Within a collision-limit estimate on ωB97M-V//PBE0-D3(BJ) with Lindemann falloff, the gas-phase reaction Al(N(CH3)2)2Cl → Al(N(CH3)2)2 + Cl (remark: not checked against measurements) is found to have a log10(k_max / s⁻¹) at 300 °C in 100 Pa N2, with k_max an upper bound on the rate constant of -30.5. the gas-phase dissociative ionization e⁻ + Te(SiMe3)2 → Te(SiMe3)⁺ + SiMe3 + 2 e⁻ was studied in ωB97M-V//ωB97X-D3(BJ) (remark: not checked against measurements), where its 0 K thermochemical threshold energy equals 10.91 eV. InGaZnO4 (R3m) containing 3.1×10²¹ cm⁻³ of F_O defects (6.25% of O sites) (crystal with Ga and Zn in separate layers, periodic array of neutral dopants, site beside 1 Ga and 3 Zn, at the undoped r2SCAN lattice, a competing form, moved to the site beside 1 Ga and 3 In, site symmetry 3m) was studied in DFT-r2SCAN (remark: not checked against measurements), where its total-energy difference from the preferred dopant configuration with site point group 3m equals 0.05 eV, its mean nearest-neighbour distance of fluorine equals 2.256 Å, its shortest F nearest-neighbor distance equals 2.165 Å, its maximum nearest-neighbor (NN) distance d_max of F equals 2.287 Å and its F offset from the regular lattice position equals 0.02 Å. A C atom (in C2H5S; bonded to 3 H and C) of reacted EtSH (split into C2H5S (on Zn) and H (on O)) on hydroxylated wurtzite ZnO(0001), with 5.6 bridging OH per nm² (coverage 0.92 per nm²) was studied in HSE06 ΔSCF on r2SCAN+rVV10 geometries (remark: its lab check passed, but had no case like this; the slab has an unscreened polarization field; the slab's own field lowers the top's lines by roughly 0.2 eV against the substrate's; other products may be lower), where its C 1s core ionization energy (relative to the vacuum level of the surface with no adsorbate, calibrated using one experimental peak) equals 288.59 eV.